First-principles data

An O atom (bonded to 1 In and 2 Ga; 3.52 Å from the defect) at interstitial H (charge +1; as a hydroxyl; nearest metals Ga at 2.3 Å, Zn at 2.5 Å, In at 2.6 Å, Ga at 3.0 Å and In at 3.2 Å) in amorphous In-Ga-Zn-O (In:Ga:Zn = 2:3:1) was studied in r²SCAN (remark: not checked against measurements; a learned potential made the glass; without the cell's charged background, about 0.2 eV higher per unit of positive charge; with the core hole its sign may differ), where its O 1s BE shift (initial state only) vs. mean O BE of the defect-free film equals 0.30 eV and its initial-state ΔBE(O 1s) vs. the same atom without the defect equals 0.11 eV.
the reaction Al(CH3)3* → Al(CH3)2* + CH3* on Al/Ni-terminated NiAl(110) precovered with 1.2 dmap per nm² (1.64 nm² cell, dmap: 1-dimethylamino-2-propoxide) was studied in r²SCAN+rVV10//rev-vdW-DF2 (remark: the same calculation in rev-vdW-DF2 missed its lab check on clean surfaces' barriers; the layer rearranges into a lower form than its reference; counts from the reactant's rearranged layer; the top may be too high, as its layer is in a higher form than the reactant's; the search may have missed a lower arrangement of the layer), where its activation energy (Ea) relative to the adsorbed reactant state equals 0.21 eV.
Within r²SCAN+rVV10, a regular Si-Si bond near the SiO2/Si0.75Ge0.25(001) interface with Si0.75Ge0.25 strained to Si (1.5 Å into the Si0.75Ge0.25 from interface 1, total charge 0, reaction: Si-Si + H2O → Si-OH + H-Si) (remark: one path at one site in one model; a route with other bond changes is lower; HSE06 and r2SCAN have different tops; not checked against measurements) is found to have a forward activation energy of 3.25 eV and a reverse barrier of 3.29 eV.
Within r²SCAN+rVV10, the reaction Ga-O-H* + ZnEt2 → Ga-O-ZnEt* + C2H6 (next cycle's ligand exchange; following O-H* + GaMe3 → O-GaMe2* + CH4 and then O-GaMe2* + H2O → O-GaMe(OH)* + CH4 and then O-GaMe(OH)* + H2O → O-Ga(OH)2* + CH4; the grafted Ga is bonded to one O and one OH of the surface) on α-cristobalite SiO2(101) with 4.9 single silanols per nm² (1.63 nm² cell) (remark: the starting surface has a lower form) is found to have a TS bond length of the new H-C bond of 1.45 angstrom, a TS bond length of the new Zn-O bond of 2.04 angstrom, a saddle-point distance R(O···H) of the bond broken in the reaction of 1.24 angstrom, a saddle-point distance R(Zn···C) of the bond broken in the reaction of 2.15 angstrom and a lower bound on the magnitude of the TS imaginary frequency of 1297 cm^-1.
An O atom (of a hydroxyl; neighbours Ga at 1.86 Å (which has 4 O), Zn at 1.97 Å (4 O); H at 1.018 Å; 1.02 Å from the defect) at interstitial H (charge +1; as a hydroxyl; nearest metals Ga at 2.2 Å, Zn at 2.3 Å, Zn at 2.3 Å, Zn at 2.7 Å and Zn at 2.8 Å) in amorphous In-Ga-Zn oxide (In:Ga:Zn = 1:3:6) (1 eV broadening, energy scale calibrated to ZnO's measured peak) was studied in LAK with a full core hole on r²SCAN geometries (remark: such values missed their lab check; a learned potential made the glass; includes a lasting rearrangement of the glass), where its X-ray absorption onset E_onset at the O K edge (0.25 Mb criterion) equals 533.77 eV, its intensity-weighted mean energy of the O K-edge absorption (528–548 eV) equals 539.74 eV and its photon energy hν of the single maximum in the O K-edge photoabsorption cross-section equals 539.2 eV.
Within r²SCAN+rVV10, the reaction SiH2CH3* → SiH(CH3)* + H* (decomposition of an adsorbed fragment; the group's H moves to a surface Ge atom that is bonded to its site, and its Si atom bonds to a surface Ge atom that is bonded to its site) at neighbouring atoms of two dimers in one row (Ge-SiH2CH3 and Ge-H) on (001)-(2×1) surface of Ge, clean away from the reaction site (2.56 nm² cell) (remark: the reference surface relaxed to a lower form) is found to have a d(H–Ge) at the TS (bond formed) of 1.60 angstrom, a d(Si–Ge) at the TS (bond formed) of 2.56 angstrom, a R(Si-H) in the transition-state geometry, bond broken of 2.21 angstrom and a lower bound on ν_imag at the transition state of 201 cm^-1.
Within HSE06 on r²SCAN geometries, an O atom (bonded to 3 Ga; 3.48 Å from the defect) at an O vacancy (charge +2; the missing O was bonded to 2 Ga and 1 Zn; nearest metals Ga at 2.0 Å, Ga at 2.3 Å, Zn at 2.5 Å, Ga at 3.1 Å and Ga at 3.4 Å) in amorphous Ga-Zn-O with Ga:Zn = 2:1 (remark: such values missed their lab check; a learned potential made the glass; includes a lasting rearrangement of the glass) is found to have a ¹⁷O NMR quadrupolar coupling parameter C_Q of 5.44 MHz.
Within HSE06 on r²SCAN+rVV10 geometries, Zn and Hf co-doped wurtzite GaN (8.33% and 8.33% of cation sites, respectively) ((0001) film at +2% biaxial strain, one quasi-random Ga40Zn4Hf4N48 cell, lowest unconstrained path found for polarization reversal in 48 formula units) is found to have a theoretical band gap (at the transition state) of 2.61 eV.
Within HSE06 on r²SCAN geometries, an In atom (bonded to 6 O; 3.89 Å from the defect) at an O vacancy (charge 0; the missing O was bonded to 1 In and 2 Ga; nearest metals Ga at 1.5 Å, Ga at 1.7 Å, In at 2.2 Å, Ga at 3.5 Å and Ga at 3.6 Å) in amorphous In-Ga-O with In:Ga = 1:5 (remark: such values missed their lab check, which had only other elements; a learned potential made the glass) is found to have a ¹¹⁵In quadrupolar coupling constant C_Q of 263 MHz.
A F-for-P substitution (F_{P}) in zincblende BP was studied in HSE06 (remark: a charge may not be stable), where its ε(2+/+) − Ev equals 0.11 eV and its Ec − ε(2+/+) equals 1.86 eV.
Within HSE06, an Au-for-Al substitution (Au_{Al}) in corundum (Al2O3) (charge +1, spin 1/2, about C1 symmetry, nucleus: O with 3 Al at 1.84 to 2.00 Å and 1 Au at 2.16 Å, 2.16 Å from the atom with the most spin) is found to have a ¹⁷O isotropic hyperfine coupling constant of -75.2 MHz, a ¹⁷O dipolar hyperfine coupling T (A∥ = a_iso + 2T) of -40.0 MHz, a N↑ − N↓ in the atom's Voronoi cell of 0.226 electrons, a s contribution to the site's PAW-sphere spin magnetisation of 0.010 electrons and a site-projected net spin of p character (PAW sphere) of 0.200 electrons.
Within r²SCAN on HSE06 geometries, a Re-for-Ga substitution (Re_{Ga}) in β-Ga2O3 (space group No. 12) (charge +2, spin 1, on the Ga site with 6 O at a mean 2.00 Å, about C1 symmetry, nucleus: Ga with 4 O at 1.81 to 1.92 Å, 3.41 Å from the atom with the most spin) (remark: the isotropic part lacks core polarization; in a test radical the isotropic part was over 25% off the all-electron value) is found to have a ⁶⁹Ga isotropic hyperfine coupling of 38.9 MHz and a b(⁶⁹Ga) (axial hf term, A∥ = a + 2b) of 2.26 MHz.
the gas-phase abstraction Al(CH3CH(CH3)O)(CH3)2 + H → Al(CH3CH(CH3)O)(CH2)(CH3) + H2 was studied in ωB97M-V//ωB97X-D3(BJ) (remark: this method missed its lab check on activation energies), where its enthalpy barrier at 298 K with respect to the free reactants on the doublet potential energy surface equals 30.8 kJ/mol.
Within rev-vdW-DF2, Al(N(CH3)2)3 adsorbed on Al/Sc-terminated Al3Sc(111) precovered with 3.4 N(CH3)2 per nm² (2.03 nm² cell) is found to have an aluminum–nitrogen bond length in the adsorbate of 1.79 angstrom and a carbon–nitrogen bond length in the adsorbate of 1.45 angstrom.
the reaction Al(C2H5)3* → Al(C2H5)2* + C2H5* on Al-terminated θ-CuAl2(001) precovered with 2.2 Me-amd per nm² (1.83 nm² cell, Me-amd: N,N'-dimethylacetamidinate) was studied in r²SCAN+rVV10//rev-vdW-DF2 (remark: the same calculation in rev-vdW-DF2 missed its lab check on clean surfaces' barriers; the layer has a lower arrangement that the search missed; the barrier may be too high, as the path starts above the reactants' lowest state; the saddle has no imaginary mode on a rigid slab; the layer rearranges into a higher form than its reference, and a lower one may exist; the clean surface's cell may differ in width), where its ΔEa,app (covered − clean), with gas-phase reference states equals 0.37 eV.
The ligand transfer F* + Zn(C2H5)2 → C2H5* + ZnF(C2H5), which hands C2H5 to a top Al atom (originally bonded to 4 F and 2 O) on AlOF in the amorphous phase (1.39 nm² cell) was studied in rev-vdW-DF2//r²SCAN+rVV10 (remark: r2SCAN+rVV10 missed its lab check on barriers; one site of one small amorphous model; the starting site has a lower form), where its activation barrier relative to the adsorbed state equals 1.05 eV, its ΔETS (relative to the separated reactants) equals 0.54 eV and its barrier for the reverse step, starting from the adsorbed products equals 0.25 eV.
Within r²SCAN, an In atom (bonded to 6 O; 3.93 Å from the defect) at interstitial H (charge -1; as a hydroxyl; nearest metals Ga at 2.5 Å, Zn at 2.5 Å, Zn at 2.6 Å, Ga at 2.7 Å and In at 2.9 Å) in amorphous In-Ga-Zn-O (In:Ga:Zn = 1:3:2) (remark: not checked against measurements; a learned potential made the glass; metals trap two of the electrons, and in HSE06 such forms are almost never as stable as charge +1; includes a lasting rearrangement of the glass; without the cell's charged background, about 0.2 eV higher per unit of positive charge; with the core hole its sign may differ) is found to have an In 1s BE shift (initial state only) vs. mean In BE of the defect-free film of 0.32 eV and an initial-state ΔBE(In 1s) vs. the same atom without the defect of 0.09 eV.
The band of the Al-C stretch of CH3 bonded to Al and Hf (mixed with the Al-O stretch of OH bonded to Al and Hf; one mode per cell) at the reacting site after the step O-H* + AlMe3 → O-AlMe2* + CH4 on hydroxylated monoclinic HfO2(-111), with 2.3 terminal OH and 2.3 bridging OH per nm² (1.3 nm² cell) was studied in PBEsol (remark: such values missed their lab check in r2SCAN+rVV10; the product may have lower forms), where its harmonic vibrational frequency equals 512 cm^-1.
Within RPBE//rev-vdW-DF2, the reaction Zr(CH3O)(MeCp)2(CH3)(g) + 2/3 Si3H8(g) → ZrSi2(s) + MeCpH(g) + cyclo[C(CH2)CHCHCHCH](g) + 1/2 C2H4(g) + HCHO(g) + 11/3 H2(g) (MeCpH: 1-methylcyclopentadiene) (remark: this method missed its lab check, putting depositions too far uphill) is found to have an electronic energy of reaction of 3.56 eV, a ΔrG at 200 °C, pi = 1 bar for every gas of -0.25 eV, a ΔrG at 300 °C, pi = 1 bar for every gas of -0.93 eV and a ΔrG at 400 °C, pi = 1 bar for every gas of -1.62 eV.
boundary diffusion of S in hcp Ru along the (11-21)[1-100] symmetric tilt boundary was studied in PBEsol (remark: the same calculation in r2SCAN missed its lab check), where its Q along [1-100] (formation + migration) equals 3.15 eV, its Q along [11-2-6] (formation + migration) equals 3.28 eV, its activation energy in the easiest direction minus the bulk value equals -0.09 eV and its ΔQ + E_seg for the direction of lowest activation energy, with ΔQ = Qgb − Q_bulk equals -1.50 eV.
SiH3CH3 on Si-terminated NiSi2(111) with 1.7 preadsorbed PF3 per nm² (1.15 nm² cell) was studied in RPBE//rev-vdW-DF2 (remark: the same calculation in rev-vdW-DF2 missed its lab check on clean surfaces), where its chemisorption or physisorption energy (negative if bound) equals 0.14 eV and its adsorption energy difference from the bare surface (positive if weaker) equals 0.00 eV.
An In atom (bonded to 5 O; 3.28 Å from the defect) at an O vacancy (charge 0; the missing O was bonded to 2 In, 1 Ga and 1 Zn; nearest metals In at 1.7 Å, In at 1.9 Å, Zn at 2.6 Å, Ga at 3.2 Å and Ga at 3.3 Å) in amorphous In-Ga-Zn-O (In:Ga:Zn = 5:1:3) was studied in r²SCAN (remark: such values missed their lab check, which had only other elements; a learned potential made the glass), where its ¹¹⁵In quadrupolar coupling constant C_Q equals 204 MHz and its EFG asymmetry parameter η equals 0.45.
Within harmonic transition-state theory on r²SCAN+rVV10//rev-vdW-DF2, the reaction AlF* → Al* + F* on Al-terminated D023-ZrAl3(110) (remark: the same calculation in rev-vdW-DF2 missed its lab check on barriers) is found to have a log10(kf/s⁻¹) at 200 °C of 7.8, a log10(kf/s⁻¹) at 300 °C of 8.6, a log10(kf/s⁻¹) at 400 °C of 9.2, a log10(k_rev/s⁻¹) at 300 °C, per site at unit coverages of 6.9 and a log10 of the reaction probability per gas-surface collision at 300 °C of 0.0.
an MFM capacitor at V = 0 (film: Pca21 Hf0.5Zr0.5O2 (001), both electrodes: W (110)) (8 cation planes thick, ordered alloy, bcc W strained to fit the film, single domain, polarization counted from cubic fluorite, with Ga in place of all the outermost cations and 1/2 O removed for each outermost cation at its top interface, at the top electrode) was studied in PBEsol with a finer k-mesh on r²SCAN+rVV10 geometries (remark: the same calculation in r2SCAN+rVV10 missed its lab check; an interface reacted; includes any change in the interface's bonding), where its ΔφBn on switching P from pointing toward the electrode to pointing away from it equals 0.92 eV.
one Mo adatom on 0.25 ML S/Ir(111) was studied in r²SCAN+rVV10 (remark: not checked against measurements; the search for paths was incomplete; a lower route may have been missed; the adatom is metastable, as it's lower once it enters or rearranges the surface; it may sink or react before it hops; the added element's arrangement is assumed), where its Ed (hopping, easiest direction) equals 0.866 eV.
Within transition-state theory with Eckart tunneling on ωB97M-V//ωB97X-D3(BJ), the gas-phase ligand exchange WOF4 + SiCl(CH3)3 → WOClF3 + SiF(CH3)3 (remark: not checked against measurements) is found to have a log10 of the high-pressure-limit rate constant (cm³ molecule⁻¹ s⁻¹) at 100 °C of -23.1, a log10 of the high-pressure-limit rate constant (cm³ molecule⁻¹ s⁻¹) at 200 °C of -21.5, a log10 of the high-pressure-limit rate constant (cm³ molecule⁻¹ s⁻¹) at 300 °C of -20.4 and a log10 of the high-pressure-limit rate constant (cm³ molecule⁻¹ s⁻¹) at 400 °C of -19.6.
Within r²SCAN+rVV10, the polar Pca2₁ phase of Hf0.5Zr0.5O2 with 6.25 cat.% La and 3.12 cat.% W (stress-free, one quasi-random Zr15Hf14La2WO64 cell, uniform polarization reversal with the polar and spacer layers swapping roles) (remark: not checked against measurements) is found to have a barrier height for polarization switching of 38.0 meV per formula unit, a reaction energy of polarization switching, E_final − E_initial, without dopant rearrangement of 2.5 meV per formula unit and a ferroelectric polarization Ps along c, half of the total reversal 2P_s of 51.6 μC/cm2.
the sixth intermediate in the aqueous cleavage of the Si-N bond of Si(OSiH3)2(NH2)-NHSiH3 (a cluster model of silicon oxynitride) by HF with H3PO4 (3 further explicit waters, etchant at 1 mol/L, its parts already together, associative path; at this point: adduct) was studied in B3LYP-D4/C-PCM, where its length of the Si–N bond to the leaving group equals 1.959 angstrom, its length of the new Si-F bond equals 1.710 angstrom and its bond angle between the newly attached and departing groups equals 89 °.
the reaction Ni(Me-amd)2* → Ni(CH3NC(CH3)NCH2)(Me-amd)* + H* on Ni/Si-terminated NiSi(111) precovered with 2.6 Si per nm² (1.54 nm² cell, Me-amd: N,N'-dimethylacetamidinate) was studied in harmonic transition-state theory on rev-vdW-DF2 (remark: this method missed its lab check on clean surfaces' barriers; the surface itself rearranges; the saddle has no imaginary mode on a rigid slab; DFT didn't follow the whole path; may be too fast, as any rise to the separated fragments isn't counted), where its log10(kf/s⁻¹) at 200 °C equals -10.1, its log10(kf/s⁻¹) at 300 °C equals -6.0 and its log10(kf/s⁻¹) at 400 °C equals -3.1.
The Zn-O pair (Zn_{Ga}–O_{P}) in zincblende GaP (charge -1, spin 1/2, about Cs symmetry, nucleus: P with 4 Ga at 2.35 to 2.39 Å, 2.39 Å from the atom with the most spin) was studied in HSE06 (remark: this charge is never the stable one; the isotropic part lacks core polarization), where its smallest-magnitude principal value of the ³¹P hyperfine tensor equals 76.9 MHz, its ³¹P principal hyperfine coupling constant (intermediate in magnitude) equals 80.5 MHz and its strongest principal phosphorus-31 hyperfine coupling equals 120 MHz.
Within rev-vdW-DF2, cyclo[C(CHC)CCHCHCH] adsorbed on Al-terminated Ni2Al3(10-11) is found to have a shortest interfacial C–Al bond, adsorbate C to surface Al of 1.97 angstrom and a maximum C-C bond length within the adsorbate of 1.46 angstrom.
An ordered monolayer of the phosphonic acid C10H6F17O3P (R-PO(OH)2 → RPO3H* + ½ H2, R = 1H,1H,2H,2H-perfluorodecyl) on adsorbate-free Co(0001) surface (2.72 molecules per nm², 1 per cell) was studied in optB88-vdW on rev-vdW-DF2 geometries (remark: not checked against measurements), where its ΔE_rxn per molecule (vs uncoated surface + gas, negative if favourable) equals -2.40 eV.